r²SCAN+rVV10 run on (11-20)-plane 180° domain wall of wz-Al0.500Mg0.250Hf0.250N, the armchair inversion boundary, one random arrangement of 240 sites (remark: not checked against measurements) finished: domain wall energy = 209 mJ/m², mean ΔEDW,mig (flat wall, single step) = 108 mJ/m²
HSE06 on r²SCAN+rVV10 geometries run on head-to-tail 90° domain wall on the (011) plane in Pca21 Hf0.75Zr0.25O2, a twin that exchanges b and c, by the operation (a,c,b), cations ordered with one Zr in each 12-atom cell (remark: not checked against measurements) finished: domain wall energy = 299.3 mJ/m², Eb for whole-wall migration by one step, oxygen staying within its cation tetrahedron = 10.2 mJ/m²
r²SCAN+rVV10 run on (31-40)-plane 180° domain wall of wz-AlN, an IDB* with a kink every 3½ cells, whose step moves those kinks, at +5% biaxial strain across the polar axis (remark: not checked against measurements) finished: domain wall energy = 217.1 mJ/m², domain-wall sideways-motion barrier per unit area (entire wall advancing one step) = 82.2 mJ/m², depinning field for rigid motion of the whole domain wall at 0 K = 17 MV/cm, polarisation difference between the two domains separated by the wall = 222.1 μC cm⁻²
r²SCAN+rVV10 run on 180° domain wall on (10-10) in R3c LiNbO3, the X wall, at +3% biaxial strain across the polar axis (remark: not checked against measurements; the cell's two walls differ) finished: domain wall energy = 182 mJ/m², domain-wall sideways-motion barrier per unit area (entire wall advancing one step) = 18.0 mJ/m²
r²SCAN on r²SCAN+rVV10 geometries run on the 180° domain wall on (10-10) in wurtzite Ga0.630Sc0.370N, the zigzag inversion boundary IDB*, one random arrangement of 216 sites (remark: not checked against measurements) finished: domain wall energy = 188 mJ/m², mean ΔEDW,mig (flat wall, single step) = 305 mJ/m²
r²SCAN+rVV10 run on (10-10)-plane 180° domain wall of wz-Al0.741Ca0.130Si0.130N, the zigzag inversion boundary IDB*, one random arrangement of 216 sites (remark: not checked against measurements) finished: domain wall energy = 163 mJ/m², mean ΔEDW,mig (flat wall, single step) = 599 mJ/m²
r2SCAN run on (010) 180° domain wall in orthorhombic Pca21 ZrO2, with the tetragonal pattern kept and the polar layers in register, at -3% biaxial strain across the polar axis (remark: not checked against measurements; the wall didn't survive in r2SCAN+rVV10) finished: domain wall energy = 337.4 mJ/m², Eb for whole-wall migration by one step, oxygen staying within its cation tetrahedron = 28.5 mJ/m²
LDA on r²SCAN+rVV10 geometries run on (010) 180° domain wall in orthorhombic Pca21 Hf0.5Zr0.5O2, with the tetragonal pattern reversed and the polar layers in register, which is locally Pbca, cations ordered in planes that alternate along c, at +2% biaxial strain across the polar axis (remark: not checked against measurements) finished: domain wall energy = -2.5 mJ/m², DW motion barrier, whole wall one step, O crossing the cation plane = 227.5 mJ/m²
r²SCAN+rVV10 run on (100) 180° domain wall in orthorhombic Pca21 HfO2, with the tetragonal pattern kept and the polar layers in register, at -3% biaxial strain across the polar axis (remark: not checked against measurements) finished: domain wall energy = 349.5 mJ/m², Eb for whole-wall migration by one step, oxygen staying within its cation tetrahedron = 70.9 mJ/m², 0 K critical field Ec for uniform domain wall translation without oxygen leaving its cation tetrahedron = 7.9 MV/cm, ΔP across the domain wall with O confined to its cation tetrahedron = 126.9 μC cm⁻², expansion normal to the domain wall = 0 pm
r²SCAN on r²SCAN+rVV10 geometries run on (21-30)-plane 180° domain wall of wz-Al0.500Ga0.500N, an IDB* with a kink every 2½ cells, whose step moves those kinks, one random arrangement of 216 sites (remark: not checked against measurements) finished: domain wall energy = 333 mJ/m²
PBEsol run on (21-30)-plane 180° domain wall of wz-CdS, an IDB* with a kink every 2½ cells, whose step moves those kinks, at +3% biaxial strain across the polar axis (remark: not checked against measurements) finished: domain wall energy = 90.2 mJ/m², domain-wall sideways-motion barrier per unit area (entire wall advancing one step) = 47.9 mJ/m², polarisation difference between the two domains separated by the wall = 96.1 μC cm⁻²
HSE06 on r²SCAN+rVV10 geometries run on (10-10)-plane 180° domain wall of wz-ZnSe, the zigzag inversion boundary IDB*, at -3% biaxial strain across the polar axis (remark: not checked against measurements) finished: domain wall energy = 154.5 mJ/m², domain-wall sideways-motion barrier per unit area (entire wall advancing one step) = 272.1 mJ/m²